Simulation summary

With r²SCAN+rVV10 with HSE06 band edges, we obtain for cubic TiW(110) [bcc (110)]/spinel Ag2MoO4(110) (remark: this method failed a lab check: a barrier's change between two metals on one substrate) an n-type SBH of 1.59 eV and a p-type SBH of 1.90 eV.

With r²SCAN+rVV10 with HSE06 band edges, we obtain for α-Pt2Si(100)/tetragonal KAlF4(102) (remark: this method failed a lab check: a barrier's change between two metals on one substrate) an n-type SBH of 3.80 eV and a p-type SBH of 5.89 eV.

Calculations on NbGe2 on CdSe(10-10) with r²SCAN with HSE06 band edges (remark: this method failed a lab check: a barrier's change between two contacts on one III–V crystal; this method failed a lab check: a barrier's change between two nitrides or other such compounds on Si or Ge) yield an n-type SBH of -0.281 eV and a p-type SBH of 1.70 eV.

Calculations on cubic ThN(111)/rhombohedral Sr2NBr(0001), lattice match 3 with r²SCAN+rVV10 with HSE06 band edges (remark: this method failed a lab check: a barrier's change between two metals on one substrate) yield an n-type SBH of 0.903 eV and a p-type SBH of 1.98 eV.

Calculations on Fm-3m ScSe(100) on C2/c Ba2ZnO3(001) with r²SCAN+rVV10 with HSE06 band edges (remark: this method failed a lab check: a barrier's change between two metals on one substrate) yield an n-type SBH of 0.474 eV and a p-type SBH of 4.00 eV.

Calculations on IrGe/ZnTe(110) with r²SCAN with HSE06 band edges (remark: this method failed a lab check: a barrier's change between two contacts on one III–V crystal; this method failed a lab check: a barrier's change between two nitrides or other such compounds on Si or Ge) yield an n-type SBH of 1.16 eV and a p-type SBH of 0.797 eV.

Calculations on I4/mcm W2B(001) on Cmcm Sr3Sn2O7(100) with r²SCAN+rVV10 with HSE06 band edges (remark: this method failed a lab check: a barrier's change between two metals on one substrate) yield an n-type SBH of -0.0394 eV and a p-type SBH of 4.17 eV.

Calculations on Fm-3m NdSe(100) on P-62m SrAs(10-10) with r²SCAN+rVV10 with HSE06 band edges (remark: this method failed a lab check: a barrier's change between two metals on one substrate; 4f levels left out) yield an n-type SBH of -0.0460 eV and a p-type SBH of 0.617 eV.

With r²SCAN+rVV10 with HSE06 band edges, we obtain for the CaO(110)/Cu(111) interface an n-type SBH of 2.20 eV.

Calculations on TaN(10-10) [P-6m2]/tetragonal Cu2HgSiTe4(001) with r²SCAN+rVV10 with HSE06 band edges (remark: this method failed a lab check: a barrier's change between two metals on one substrate) yield an n-type SBH of 0.624 eV and a p-type SBH of 0.0695 eV.

With r²SCAN+rVV10 with HSE06 band edges, we obtain for monoclinic NbAs2(10-1)/cubic SrS(100) (remark: this method failed a lab check: a barrier's change between two metals on one substrate) an n-type SBH of 2.61 eV and a p-type SBH of 0.808 eV.

With r²SCAN+rVV10 with HSE06 band edges, we obtain for tetragonal MoSi2(101)/cubic InAs(110) (remark: this method failed a lab check: a barrier's change between two metals on one substrate) an n-type SBH of -0.709 eV and a p-type SBH of 1.00 eV.

Calculations on PtSi on AlP(001) with r²SCAN with HSE06 band edges (remark: this method failed a lab check: a barrier's change between two contacts on one III–V crystal; this method failed a lab check: a barrier's change between two nitrides or other such compounds on Si or Ge) yield an n-type SBH of 0.926 eV and a p-type SBH of 1.33 eV.

Calculations on Fm-3m Pt(111) on R-3 MgPSe3(0001) with r²SCAN+rVV10 with HSE06 band edges (remark: this method failed a lab check: a barrier's change between two metals on one substrate) yield an n-type SBH of 1.68 eV and a p-type SBH of 1.32 eV.

Calculations on a film of La2Si2O7 on 4H-SiC with r²SCAN with hybrid band edges (remark: a learned potential made the glass; this method failed a lab check: barrier for electrons) yield an electron tunneling barrier of 1.74 eV.

With r²SCAN+rVV10 with HSE06 band edges, we obtain for tetragonal TaO2(100)/cubic MgAl2O4(111) (remark: this method failed a lab check: a barrier's change between two metals on one substrate) an n-type SBH of 4.19 eV and a p-type SBH of 3.08 eV.

Calculations on P63/mmc Hf(10-11) on C2/c SrGa4O7(110), fit 3 with r²SCAN+rVV10 with HSE06 band edges (remark: this method failed a lab check: a barrier's change between two metals on one substrate) yield an n-type SBH of 0.126 eV and a p-type SBH of 4.25 eV.

Calculations on rhombohedral Sb(0001)/tetragonal HgI2(001) with r²SCAN+rVV10 with HSE06 band edges (remark: this method failed a lab check: a barrier's change between two metals on one substrate) yield an n-type SBH of 0.104 eV and a p-type SBH of 1.67 eV.

Calculations on monolayer SnS on RuO2(110) with r²SCAN+rVV10 with HSE06 band edges (remark: the sheet didn't stay whole; this method failed a lab check: a barrier's change between two contacts, against spectra) yield an n-type SBH of 1.19 eV and a p-type SBH of 0.948 eV.

Calculations on rutile RuO2(100)/PbFCl-type LaSF(001), lattice match 2 with r²SCAN+rVV10 with HSE06 band edges (remark: this method failed a lab check: a barrier's change between two metals on one substrate) yield an n-type SBH of 0.719 eV and a p-type SBH of 1.63 eV.

With r²SCAN+rVV10 with HSE06 band edges, we obtain for cubic TiN(100)/cubic Cs2GeF6(110) (remark: this method failed a lab check: a barrier's change between two metals on one substrate) an n-type SBH of 0.858 eV and a p-type SBH of 7.94 eV.

With r²SCAN with HSE06 band edges, we obtain for WSi2/Si(110), with Te segregation (remark: this method failed a lab check: a barrier's change on adding atoms) an n-type SBH of 0.144 eV and a p-type SBH of 0.975 eV.

Calculations on tetragonal Ti5Te4(100)/monoclinic MgWO4(110) with r²SCAN+rVV10 with HSE06 band edges (remark: this method failed a lab check: a barrier's change between two metals on one substrate) yield an n-type SBH of 0.363 eV and a p-type SBH of 4.45 eV.

With r²SCAN+rVV10 with HSE06 band edges, we obtain for hexagonal Mg(0001)/cubic GeTe(100), lattice match 2 (remark: this method failed a lab check: a barrier's change between two metals on one substrate) an n-type SBH of 0.295 eV and a p-type SBH of -0.0139 eV.